Simulation summary

According to DLPNO-CCSD(T)/CBS//B3LYP-D4 plus ωB97M-V/SMD solvation, the process SiF3(CH2SiH3) + NH2OH → SiH3(CH3) + SiF3(ONH2) in the aqueous phase (undissociated molecules at 1 mol/L in pure water, no explicit solvent) (remark: checked against only a few measurements) has a Gibbs energy of reaction at 25 °C of -67.3 kJ/mol.
According to DFT (PBEsol), one adsorbed palladium atom at a step with a triangular microfacet (B type) on the (0001) surface of ruthenium has a distance to the nearest Ru atom (at the step's foot) of 2.58 Å, a Bader charge (at the step's foot) of -0.21 e and a magnitude of its Hirshfeld spin moment (at the step's foot) of 0.00 μB.
According to ωB97M-V/SMD//B3LYP-D4 with no outer waters, the aqueous equilibrium [WO4]²⁻ + C4H6O5 ⇌ [WO2(C4H3O5)(OH)]²⁻ + H2O (ligand, in any protonation state: L-malate) (remark: not checked against measurements, and ωB97M-V/SMD's mean absolute error on binding constants is 9.3 log units) has a log10 of the equilibrium constant at 25 °C of 14.8 and a standard Gibbs energy of reaction at 25 °C of -84.8 kJ/mol.
According to r2SCAN+rVV10, the etch step (*Si)2(*SiH)Si(NH2) + HCl(g) → (*Si)2SiCl(NH2) + *SiH2 (HCl breaking the Si-Si dimer bond) on (NH2 + H)/Si(100)-(2×1) (one pair on each dimer, every NH2 on the same side of the row) (1.18 nm² cell) (remark: a proton is already shared or passed in the adsorbed state) has a zero-point correction to the activation barrier (from the adsorbed state) of -0.22 eV and a zero-point correction to the adsorption energy before reaction of 0.18 eV.
At the harmonic transition-state theory on optB88-vdW//rev-vdW-DF2 level, the reaction Ni(iPr-amd)2* → Ni(iPr-amd)* + iPr-amd* on Al/Ni-terminated NiAl(110) precovered with 8.5 H per nm² (1.64 nm² cell, iPr-amd: N,N'-diisopropylacetamidinate) (remark: the same calculation in rev-vdW-DF2 missed its lab check on clean surfaces' barriers; the barrier may be far too high, as the path may not begin at the reactant's lowest pose; the surface itself rearranges; any barrier to entering the layer is left out; DFT didn't follow the whole path; may be too fast, as any rise to the separated fragments isn't counted) shows a log10 of the reaction probability per collision from the gas (300 °C, if the layer doesn't block it) of 0.0.
According to PBEsol ΔSCF on r2SCAN+rVV10 geometries, an Al atom (in C4H10AlO; bonded to O and C, and to 3 N of the surface) of the adsorbed product of the step AlMe2(OiPr) → AlMe(OiPr)* + Me* on bare β-Si3N4(0001) (coverage 0.67 per nm²) (remark: not checked against measurements; the surface is metastable, as it has a lower form; the product may have lower forms) has a core-level Al 2p3/2 binding-energy shift (relative to Al bonded to O and 2 C in gaseous AlMe2(OiPr)) of 0.35 eV.
At the rev-vdW-DF2 level, the reaction Ni(dmap)2* → Ni(CH3N(CH3)CH2C(CH3)O)(dmap)* + H* on Ni/Si-terminated NiSi(111) precovered with 2.6 N(CH3)2 per nm² (1.54 nm² cell, dmap: 1-dimethylamino-2-propoxide) (remark: this method missed its lab check on clean surfaces' barriers; the layer rearranges into a higher form than its reference, and a lower one may exist; a lower path, on which other bonds change too, may exist; the clean surface was searched harder than the layer) shows an energy of the transition state less that on the clean surface, both relative to the gas of 2.42 eV.
According to binary-encounter-Bethe (BEB) theory on G0W0 levels//ωB97X-D3(BJ), gaseous ZrHF (name: fluorohydridozirconium) (remark: not checked against measurements) has an electron-impact ionization rate coefficient (Maxwellian electrons, kT = 2 eV) of 9.6e-16 m³/s, an electron-impact ionization rate coefficient (Maxwellian electrons, kT = 3 eV) of 4.7e-15 m³/s, an electron-impact ionization rate coefficient (Maxwellian electrons, kT = 5 eV) of 2e-14 m³/s and an electron-impact ionization rate coefficient (Maxwellian electrons, kT = 10 eV) of 7.1e-14 m³/s.
According to r2SCAN+rVV10, a surface Ti atom (bonded to 5 O, and to N of the adsorbate; 1.5 Å below the adsorbate-free surface's top heavy atom) beside intact adsorbed pyridine on TiO2(001) (anatase, hydroxylated, terminal OH at 4.7 nm⁻²) (coverage 0.78 per nm²) (remark: the real surface's full reconstruction is left out) has a shortest bond length Ti-O of 1.82 Å, a longest bond length Ti-O of 2.01 Å and a bond length Ti-N (to the adsorbate) of 2.35 Å.
According to LDA on rescaled PBEsol geometries, the (335) surface of cubic Pt [Fm-3m] (unreconstructed, vicinal to (111)) (remark: not checked against measurements) has a surface energy of 2.2 J/m2. As measured, Pt (Fm-3m) has a mean surface energy of 2.28 J/m² (solid at melting point).
According to LAK ΔSCF on r2SCAN geometries, a Ga atom (with a share of the trapped electrons; neighbours O at 1.89, 1.90 and 1.97 Å; nearest metal Zn at 2.47 Å; 3.17 Å from the defect) at interstitial H (charge -1; as a hydroxyl; nearest metals Zn at 2.5 Å, Ga at 2.5 Å, Zn at 2.6 Å, Zn at 2.7 Å and Zn at 3.0 Å) in amorphous Ga-Zn oxide (Ga:Zn = 1:2) (remark: not checked against measurements; a learned potential made the glass; metals trap two of the electrons, and in HSE06 such forms are almost never as stable as charge +1; includes a lasting rearrangement of the glass; without the cell's charged background, about 0.2 eV higher per unit of positive charge) has a core-level Ga 2p binding-energy shift (relative to its element's mean in the defect-free film) of -0.71 eV.
According to DFT (PBEsol), the band of the symmetric C-H stretch of CH3 bonded to Al (4 modes per cell) at the reacting site after the step O-SiMe3* + Al2Me6 → O-Al2Me5* + SiMe4 (earlier: SiMe3(NMe2) binds at O-H and loses NMe2 as HNMe2) on α-cristobalite SiO2(101) slab bearing 4.9 single silanols (≡Si-OH) per square nanometer of surface (1.6 nm² cell) (remark: such values missed their lab check in r2SCAN+rVV10; the product may have lower forms) has a harmonic wavenumber (intensity-weighted mean) of 2916 cm-1.